DFT results

1. clean Si(001)-2x1, reaction Si3H8(g) → SiH(SiH3)2* + H* (dissociative adsorption) at neighbouring atoms of two dimers in one row (bare Ge and bare Ge), 2.36 nm² cell: r2SCAN+rVV10 (remark: a state with two lone dangling bonds may have a lower, spin-polarized form) r(Si-Ge), bond formed, in the product geometry 2.38 Å, r(H-Ge), bond formed, in the product geometry 1.54 Å
2. clean Ge(111)-(2×2) adatom reconstruction, reaction SiH2Cl2(g) → SiH2Cl* + Cl* (dissociative adsorption; SiH2Cl goes to the Ge rest atom and Cl to the Ge adatom) at an adatom and the nearest rest atom (bare Ge and bare Ge), 1.66 nm² cell: r2SCAN+rVV10 r(Si-Ge), bond formed, in the product geometry 2.38 Å, r(Cl-Ge), bond formed, in the product geometry 2.20 Å